Computed values

Ga3HfBr7 [#8] by r2SCAN+rVV10 => electron effective mass along b 0.99 m0, effective mass of electrons at an angle of 17° to the crystallographic a axis 3.1 m0, electron effective mass at 17° from c* 6.8 m0
LiErSe2 [#166] by r2SCAN => electron effective mass in the ab plane 0.40 m0, electron effective mass along [001] 0.55 m0
Ra3USe7 [#44] by r2SCAN+rVV10 => a-axis electron effective mass 0.19 m0, electron effective mass along [001] 1.1 m0
Li2MgPdF6 [#1] by r2SCAN => conduction-band effective mass at 2° to the b direction 5.6 m0, conduction-band effective mass at 23° from [10−1] 33 m0
TlFeVSe3 [P21/m] by r2SCAN => electron effective mass along b 3.0 m0, electron effective mass along a direction 8° from [001] 12 m0, conduction-band effective mass 8° off the bc-plane normal 32 m0
Pb4Te2SeS [#10] by r2SCAN+rVV10 => electron effective mass perpendicular to the ab plane 0.16 m0, electron effective mass along b 0.19 m0, a-axis electron effective mass 0.20 m0
Na4MnTeO6 [#5] by r2SCAN+U => conduction-band effective mass 17° off the bc-plane normal 0.44 m0, electron effective mass along b 0.45 m0, electron effective mass along a direction 17° from [001] 0.47 m0
KBiTeO6 [P312] by r2SCAN => electron effective mass in the ab plane 0.48 m0, electron effective mass along [001] 1.3 m0
C14H14N2O [#2] by r2SCAN+rVV10 => a-axis electron effective mass 3.3 m0, effective electron mass at 13° to the b* axis 10 m0
K2UGeS4 [#10] by r2SCAN+rVV10 => electron effective mass along b 3.5 m0, electron effective mass along [001] 7.0 m0
Mg3As2 (magnesium arsenide) [#137] by r2SCAN => electron effective mass in the ab plane 0.33 m0, electron effective mass along [001] 0.32 m0
Na2YAcSe4 [#10] by r2SCAN+rVV10 => electron effective mass along a direction 6° from [001] 0.45 m0, electron effective mass along b 0.54 m0, conduction-band effective mass 6° off the bc-plane normal 0.82 m0
Na4MnSbO6 [P1] by r2SCAN+U => conduction-band effective mass at 26° from [1−1−1] 4.1 m0, effective mass of electrons at an angle of 15° to the crystallographic a axis 5.6 m0, electron effective mass at 21° from c* 12 m0
HgP2 [P63/mmc] by r2SCAN+rVV10 => electron effective mass in the ab plane 0.21 m0, electron effective mass along [001] 0.27 m0
AlSb2Te2BrCl4 [#15] by r2SCAN+rVV10 => electron effective mass along b 0.12 m0, electron effective mass along [001] 0.22 m0
Li2ZrSe2S [#71] by r2SCAN => electron effective mass along b 0.27 m0, a-axis electron effective mass 0.46 m0, electron effective mass along [001] 3.7 m0
K4V2O5S2 [#12] by r2SCAN => conduction-band effective mass 2° off the bc-plane normal 1.4 m0, electron effective mass along b 2.6 m0, electron effective mass along a direction 2° from [001] 4.6 m0
Na3InF6 [R-3] by r2SCAN => electron effective mass in the ab plane 0.65 m0, electron effective mass along [001] 0.60 m0
Nd3SbO7 [#63] by r2SCAN => a-axis electron effective mass 0.58 m0, electron effective mass along [001] 0.59 m0, electron effective mass along b 0.60 m0
CdCON2H4Cl2 [#2] by r2SCAN+rVV10 => conduction-band effective mass 6° off the bc-plane normal 0.47 m0, electron effective mass along a direction 10° from [001] 0.66 m0, effective electron mass at 9° to the b* axis 0.74 m0
C11H12CoN2O4 [#2] by r2SCAN+rVV10 => effective mass of electrons at an angle of 5° to the crystallographic a axis 8.5 m0, effective electron mass at 6° to the b* axis 20 m0
K2TeSe2 [#36] by r2SCAN+rVV10 => a-axis electron effective mass 0.23 m0, electron effective mass along [001] 0.50 m0, electron effective mass along b 14 m0
KCaGeBr5 [#15] by r2SCAN+rVV10 => electron effective mass along a direction 10° from [001] 0.77 m0, conduction-band effective mass 10° off the bc-plane normal 2.5 m0, electron effective mass along b 3.2 m0
Ag2CO3 (silver(I) carbonate) [#11] by r2SCAN => electron effective mass along b 0.39 m0, electron effective mass at 13° from c* 0.98 m0, effective mass of electrons at an angle of 13° to the crystallographic a axis 1.9 m0
Bi2AlS4I [C2/m] by r2SCAN+rVV10 => conduction-band effective mass 7° off the bc-plane normal 0.34 m0, electron effective mass along b 0.42 m0, electron effective mass along a direction 7° from [001] 0.74 m0
MgBi [#19] by r2SCAN+rVV10 => a-axis electron effective mass 0.061 m0, electron effective mass along b 0.11 m0, electron effective mass along [001] 0.13 m0
KRhTe2 [#164] by r2SCAN+rVV10 => electron effective mass in the ab plane 0.27 m0, electron effective mass along [001] 0.48 m0
K2SiO3 (potassium metasilicate) [#14] by r2SCAN => electron effective mass along b 0.50 m0, conduction-band effective mass at 25° from [101] 0.51 m0, conduction-band effective mass at 23° from [10−1] 0.54 m0
Rb2Ca2Si3O9 [Pc] by r2SCAN => electron effective mass at 16° from c* 0.49 m0, electron effective mass along b 0.50 m0, effective mass of electrons at an angle of 16° to the crystallographic a axis 0.53 m0
ZnAl2Te2Se2 [P1] by r2SCAN+rVV10 => conduction-band effective mass at 22° to the b direction 0.20 m0, effective mass of electrons at an angle of 22° to the crystallographic a axis 0.21 m0, electron effective mass at 5° from c* 0.74 m0
RbLi2CuSe2 [#139] by r2SCAN+rVV10 => electron effective mass in the ab plane 0.44 m0, electron effective mass along [001] 0.34 m0
KZnInP2 [#12] by r2SCAN+rVV10 => electron effective mass along b 0.17 m0, a-axis electron effective mass 0.90 m0, electron effective mass perpendicular to the ab plane 2.0 m0